Ca-Zn compound CaZn5 (space group Cmcm, orthorhombic)
functional: DFT (r2SCAN)
unscreened Drude plasma energy: 4.73 eV
lowest principal unscreened plasma frequency: 4.35 eV
energy of the lowest-lying plasmon: 11.33 eV
plasmonic quality factor −ε1/ε2 at 633 nm: 0.04
opaque-surface solar absorptance α_sol: 35 %
visible light transmittance of a 10 nm film: 16 %

magnesium cadmium sulfide (MgCdS2) (space group P4/mmm, tetragonal)
functional: DFT (r2SCAN)
electron band mass: 0.24 m_0

lanthanum gadolinium sulfide (LaGd3S6) (space group P2_1/m, monoclinic)
functional: DFT (r2SCAN)
energy separation to the next valence band of the same spin: 0.36 eV

Sb3As2 (space group R-3m, rhombohedral)
functional: r²SCAN+rVV10
remark: metallic, and in good metals electrons carry most of the heat
ratio of bulk modulus to shear modulus: 2.15
longitudinal elastic wave velocity (vl): 4.16 km s⁻¹
transverse acoustic velocity: 2.23 km s⁻¹
mean acoustic wave velocity: 2.49 km s⁻¹
T_Debye: 253 K
lower limit of lattice thermal conductivity: 0.56 W/(m·K)

Sc4SBr6 (space group Pbam)
functional: r²SCAN+rVV10
DOS at the Fermi level: 0.32 per eV per atom

Sr-Mg-Zn compound SrMg11Zn (space group C2/m, monoclinic)
functional: DFT (r2SCAN)
elastic modulus c44: 36.5 GPa
elastic modulus c55: 23.1 GPa
elastic modulus c66: 22.4 GPa
elastic modulus c15: 0.0 GPa
elastic modulus c25: -3.9 GPa
elastic modulus c35: 1.0 GPa

Sr-Pd-Zn compound Sr2Pd5Zn4 (space group Fmmm, orthorhombic)
functional: DFT (r2SCAN)
bandwidth of hyperbolic dispersion: 0.00 eV
mean imaginary dielectric constant ε₂ due to interband transitions at wavelengths of 800 to 2500 nm: 30

La2B3Cl (space group P-6m2, hexagonal)
functional: DFT (r2SCAN)
occupation n_5d per La atom: 2.0
La 5d-band center vs. EF (occupied states): -3.15 eV
occupation n_4f per La atom: 0.2
La 4f-band center vs. EF (occupied states): -2.70 eV
occupation n_2p per B atom: 2.3
B 2p-band center vs. EF (occupied states): -4.19 eV

Sc-Pd-Ag compound Sc10PdAg3 (space group P6_3/mmc, hexagonal)
functional: DFT (r2SCAN)
reflectivity for light of wavelength 450 nm: 49 %
reflectivity for light of wavelength 550 nm: 55 %
reflectivity for light of wavelength 633 nm: 55 %
reflectivity for light of wavelength 650 nm: 56 %

sodium gallium hydride (NaGaH3) (space group P2_1/c, monoclinic)
functional: DFT (r2SCAN)
electron band mass: 0.82 m_0

rhodium platinum antimonide (RhPt14Sb) (space group Cmmm, orthorhombic)
functional: DFT (r2SCAN)
occupation n_5p per Sb atom: 3.1
Sb 5p-band center vs. EF (occupied states): -5.60 eV

La2PN (space group P2/c, monoclinic)
functional: DFT (r2SCAN)
K0: 55 GPa